First-principles data

| crystal | space group | case | theory | remark | result |
|---|---|---|---|---|---|
| HfCl4/Cu(100), clean surface | - | coverage 0.99 per nm², intact | r²SCAN+rVV10 | - | distortion energy of the surface on adsorption 0.33 eV; adsorbate preparation energy 2.68 eV; interaction energy between the deformed adsorbate and the deformed surface -4.73 eV; change in nonlocal dispersion energy on adsorption -0.69 eV; adsorption ΔZPE 0.01 eV; highest harmonic wavenumber of the adsorbate 300 cm⁻¹ |
| H-covered Ge(111) | - | reaction Ge2H6(g) + H* → GeH3* + GeH4(g) (exchange with a surface group; the molecule's Ge atom gives one of its own H atoms to the leaving group, and takes the surface's) at a surface Ge atom, 1.25 nm² cell | ωB97M-V//r²SCAN+rVV10 | not checked against measurements | precursor-state adsorption energy before reaction (negative = bound) -0.28 eV; energy of the separated products relative to the separated reactants -0.32 eV; product-complex energy relative to the separated reactants (products adsorbed, not yet desorbed) -0.49 eV; energy cost of desorbing the gaseous product from the surface 0.17 eV |
| GaAs | - | Ga vacancy paired with a B substitutional on Ga, charge -3, Cs symmetry | HSE06 at r²SCAN's lattice | - | average B–As bond length (4 bonds of the defect B, 64-site supercell, single k-point) 2.167 Å |
| gas-phase reaction Ge(SiH3)Cl3 → GeCl3 + SiH3 | - | - | a collision-limit estimate on r²SCAN-D4//PBE0-D3(BJ) | not checked against measurements | log10 of an upper bound on the high-pressure rate constant in s⁻¹ at 200 °C -11.3; log10 of an upper bound on the high-pressure rate constant in s⁻¹ at 300 °C -6.1; log10 of an upper bound on the high-pressure rate constant in s⁻¹ at 400 °C -2.5 |
| α-cristobalite SiO2(101) slab bearing 4.9 single silanols (≡Si-OH) per square nanometer of surface | - | gain peak (mostly the antisymmetric C-H stretch of CH3 bonded to Si; the higher in wavenumber of 2 such) in the infrared difference spectrum (after less before, reacting groups only, field normal to the surface, 20 cm-1 line width) of the step O-H* + SiMe3Cl → O-SiMe2Cl* + CH4, 1.6 nm² cell | r²SCAN+rVV10 | such values missed their lab check in r2SCAN+rVV10; the product may have lower forms | harmonic wavenumber 3120 cm⁻¹ |
| bare anatase TiO2(101) | - | ordered monolayer of the sulfonic acid C8H18O3S (R-SO3H → RSO3* + H*, R = octyl, H* on a surface anion), 2.58 molecules per nm², 1 per cell | optB88-vdW on rev-vdW-DF2 geometries | not checked against measurements | reaction energy per molecule relative to the uncoated surface and gas-phase molecules (negative = favorable) -2.84 eV |
| dissociative (e,2e) reaction of gas-phase NbFCl2 leading to neutral NbFCl and the Cl⁺ ion | - | - | B2GP-PLYP-D3(BJ)//ωB97X-D3(BJ) | not checked against measurements | thermodynamic energy threshold E_thr at 0 K 17.29 eV |
| ZrO2 | Pca21 | Er on Zr's site | DD-RSH-CAM | - | nearest-neighbour Er–O distance, charge state +1 2.12 Å; distance of the Er atom from the lattice site, charge +1 0.25 Å; nearest-neighbour Er–O distance, charge state -1 2.17 Å; distance of the Er atom from the lattice site, charge -1 0.05 Å |
| TaSi2 | P6222 | vacancy-assisted Ni migration, on Si's site, paired with a vacancy of Si | r2SCAN | - | Bader charge on Ni in the most stable configuration -0.45 e; Ni magnetic moment in the lowest-energy configuration 0.0 Bohr magnetons; ΔV_rel (ground state) -1.2 Å^3; minimum Ni-Si distance in the ground state 2.45 Å; minimum Ni-Ta distance in the ground state 2.64 Å |
| protonolysis reaction Pt(CH2CHCH2)2(g) + N2H4(g) → Pt(CH2CHCH2)(NH2NH)(g) + CH3CHCH2(g) | - | - | ωB97M-V//ωB97X-D3(BJ) | this method missed its lab check on transition metals' reaction enthalpies | ΔHr(T = 298 K) 37.6 kJ/mol; free enthalpy of reaction ΔrG at 100 °C and 1 bar 29.5 kJ/mol; free enthalpy of reaction ΔrG at 200 °C and 1 bar 27.3 kJ/mol; free enthalpy of reaction ΔrG at 300 °C and 1 bar 25.1 kJ/mol; free enthalpy of reaction ΔrG at 400 °C and 1 bar 22.9 kJ/mol |
| gas-phase reaction Al(CH3CH(CH2)CH3)Br2 → Al(CH3)Br2 + CH3CHCH2 | - | - | ωB97M-V//PBE0-D3(BJ) | not checked against measurements | ΔHr(T = 298 K) 80.5 kJ/mol |
| a-InGaZnO4 obtained at a quenching rate of 3 K ps⁻¹ | - | O atom (bonded to 1 In, 1 Ga and 2 Zn; 2.49 Å from the defect) at an O vacancy holding two H (charge +2; as one H on metal and a hydroxyl; the missing O was bonded to 3 Ga; nearest metals Ga at 1.6 Å, Ga at 2.1 Å, Ga at 2.7 Å, Ga at 2.9 Å and In at 3.4 Å) | r2SCAN | not checked against measurements; a learned potential made the glass; includes a lasting rearrangement of the glass; without the cell's charged background, about 0.2 eV higher per unit of positive charge; with the core hole its sign may differ | O 1s XPS binding energy shift (initial-state approximation) referenced to the mean of all O sites in the defect-free film 0.24 eV; initial-state O 1s core-level binding energy shift relative to the same atom in the defect-free structure -0.02 eV |
| the gas-phase reaction Si(CH3)2(N(CH3)2)2 + Si(O)(OSiH3)2 → Si(CH3)2(N(CH3)2)(OSi(OSiH3)2(N(CH3)2)) | - | second reactant: a molecular model of a silanone, which is an Si=O; surface modeled: silica | ωB97M-V//ωB97X-D3(BJ) | not checked against measurements | ΔHr(T = 298 K) -341.0 kJ/mol; free enthalpy of reaction ΔrG at 100 °C and 1 bar -263.3 kJ/mol; free enthalpy of reaction ΔrG at 200 °C and 1 bar -242.7 kJ/mol; free enthalpy of reaction ΔrG at 300 °C and 1 bar -222.4 kJ/mol; free enthalpy of reaction ΔrG at 400 °C and 1 bar -202.2 kJ/mol |
| CH3CH(CH3)NCH adsorbed on Ni/Si-terminated NiSi(111) | - | - | r²SCAN+rVV10//rev-vdW-DF2 | the same calculation in rev-vdW-DF2 missed its lab check | energy of formation from CH4(g), NH3(g) and H2(g) 2.66 eV |
| hydroxylated α-Al2O3(0001) slab carrying 15.3 bridging OH groups per square nanometer of surface | - | C atom (in a molecule with no bond to the surface; bonded to 3 H and C; one of 2 alike) of intact adsorbed acetylacetone (enol), coverage 0.73 per nm² | HSE06 ΔSCF on r²SCAN+rVV10 geometries | not checked against measurements | C 1s BE shift from Hacac vapor (reference atom: C bonded to 3 H and C, heavy-neighbor distance 1.50 Å) -1.07 eV |
| a 3-layer stack of MoSe2 in AbA CaC AcA stacking | - | sites lettered from the bottom, anions in capitals | optB86b-vdW | not checked against measurements | average electrostatic potential at the atoms of layer 2 relative to those of layer 1 (layers numbered from the bottom) 58.3 mV; average electrostatic potential at the atoms of layer 3 relative to those of layer 2 (layers numbered from the bottom) -8.1 mV |
| CO2 adsorbed on the clean TiN(100) surface | - | coverage 0.86 per nm², intact | r²SCAN+rVV10 | - | sum of the net atomic Bader charges over the adsorbate -0.50 e; ΔΦ 0.83 eV |
| HfZrO4 | Pc | H interstitial paired with an O vacancy, polar orthorhombic phase, Hf and Zr in alternate (001) planes, charge -3, at a 3-fold site of O, C1 symmetry, local vibrational mode: the 3rd highest of 3 | r2SCAN | may lie within the host's longitudinal optical band | harmonic wavenumber 792 cm⁻¹; harmonic mode frequency ω (96-site supercell, Brillouin zone sampled at one point) 796 cm⁻¹ |
| ZnO | - | He interstitial migration, path: the lowest for long-range travel along one line, charge 0 | r2SCAN | not checked against measurements | migration energy Em at ΔV/V0 = -1.5% (hydrostatic) 0.953 eV; migration energy Em at ΔV/V0 = +1.5% (hydrostatic) 0.903 eV; Em at -2% biaxial (001) in-plane strain 1.069 eV; Em at +2% biaxial (001) in-plane strain 0.791 eV; diffusion barrier under uniaxial [100] loading, strain -1% 0.947 eV; diffusion barrier under uniaxial [100] loading, strain +1% 0.910 eV |
| H-terminated Si(001)-(2×1) stepped surface whose SB step edges are rebonded | - | reaction SiCl4(g) + H* → SiCl3* + HCl(g) (exchange with a surface group; the two bonds swap partners) at a surface Si atom that is rebonded to a step, 4.73 nm² cell | HSE06-D3(BJ)//r²SCAN+rVV10 | not checked against measurements | precursor-state adsorption energy before reaction (negative = bound) -0.50 eV; energy of the separated products relative to the separated reactants 0.10 eV; product-complex energy relative to the separated reactants (products adsorbed, not yet desorbed) -0.18 eV; energy cost of desorbing the gaseous product from the surface 0.27 eV |
| a-HfO2/a-InGaZn4O7 stack | - | Ga atom (bonded to 3 O at 1.80 to 1.87 Å and 1 F at 1.91 Å; bonded to the added F; 0.4 Å into the amorphous InGaZn4O7 from the interface) at an O vacancy with added F (charge +1; 0.3 Å into the amorphous InGaZn4O7 from the interface) in a stack | PBEsol ΔSCF on HSE06 geometries | atoms' shifts narrowly missed their lab check; one small model of the interface | Ga 2p core-level shift relative to the same atom in the defect-free structure 0.58 eV; Ga 2p chemical shift due to initial-state effects, relative to the same atom in the defect-free system 0.52 eV; final-state term of ΔEB(Ga 2p) relative to the same atom in the defect-free model 0.06 eV |
| amorphous 2:1:1 indium-gallium-zinc oxide | - | O atom (bonded to 2 In, 1 Ga and 1 Zn; 2.93 Å from the defect) at an O vacancy (charge +2; the missing O was bonded to 2 In, 1 Ga and 1 Zn; nearest metals In at 2.1 Å, Zn at 2.4 Å, Ga at 2.4 Å, In at 2.7 Å and In at 3.5 Å) | r2SCAN | not checked against measurements; a learned potential made the glass; the structure isn't a minimum in HSE06; without the cell's charged background, about 0.2 eV higher per unit of positive charge; with the core hole its sign may differ | O 1s XPS binding energy shift (initial-state approximation) referenced to the mean of all O sites in the defect-free film 0.70 eV; initial-state O 1s core-level binding energy shift relative to the same atom in the defect-free structure 0.31 eV |
| Al(CH3O)Cl* → Al(CH3O)* + Cl* on the Al-terminated Al3Ta(110) surface | - | - | RPBE//rev-vdW-DF2 | the top lies below the separated reactants or products | forward activation barrier from the adsorbed reactant 0.81 eV |
| CaNiN | P42/mmc | - | LAK | not checked against measurements | AFS (sum of spin-up and spin-down) 22.0 Å⁻²; mean Fermi velocity vF 4.66 ×10⁵ m/s; Fermi-level DOS per atom 0.430 states/(eV atom) |